Computed values

Zr-Au compound ZrAu2 [I4/mmm], (100) surface plane, 7.1-Å-thick slab by HISS → calculated band gap 0.0 eV
Sr-Pt compound Sr3Pt [P6_322] by HSE06 → calculated band gap 0.0 eV
InAlPSb [P3m1], (11-20) surface plane, 4.2-Å-thick slab by HSE06@PBE → calculated band gap 2.4 eV
CaPdBN [P4/nmm], (100) surface plane, 9.3-Å-thick slab by HSE06 → calculated band gap 0.3 eV